Computed values

With r²SCAN, we obtain for Ga2Zn7 [P-31m, No. 162] a shear modulus of 11.7 GPa, a Young's modulus of 33.4 GPa, a Poisson ratio of 0.43, a density of 7.31 g/cm³, a hydrostatic bulk modulus of 76.5 GPa and a universal anisotropy index of 40.
Calculations on Ag3Au4Pd [I4/mmm, No. 139] with r²SCAN yield a shear modulus of 29.8 GPa, a Young's modulus of 83.3 GPa, a Poisson ratio of 0.40, a density of 14.8 g/cm³, a hydrostatic bulk modulus of 136 GPa and a universal anisotropy index of 1.0.